amorphous Al2O3 slab terminated by 7.2 F per nm², reaction HfCl4 → HfCl3* + Cl*, 1.11 nm² surface unit cell | r2SCAN+rVV10 (remark: an unconfirmed saddle; one patch of a glass that a learned potential made; the slab has a lower form) | partial charge of the reacting Al atom at the transition state from Bader analysis 2.58 e | partial charge of the reacting F atom at the transition state from Bader analysis -0.87 e | partial charge of the reacting Hf atom at the transition state from Bader analysis 2.59 e | partial charge of the reacting Cl atom at the transition state from Bader analysis -0.81 e